Formula; Case; Functional; Remark; Hafnium 4f7/2 core-electron binding energy shift (ΔCEBE) from the same level in the substrate [eV]
hydroxylated monoclinic HfO2(-111), with 2.3 terminal OH and 2.3 bridging OH per nm²; "surface Hf atom (bonded to 6 O, and to O of the adsorbate; 1.8 Å below the adsorbate-free surface's top heavy atom) beside the adsorbed product of the step O-SiH2(NEt2)* + H2O → O-SiH2(OH)* + HNEt2 (earlier: SiH2(NEt2)2 binds at O-H and loses NEt2 as HNEt2), coverage 0.76 per nm²"; PBEsol ΔSCF on r2SCAN+rVV10 geometries; "its lab check passed, but had no case like this; the product may have lower forms; less sure for a transition metal in a compound"; 0.14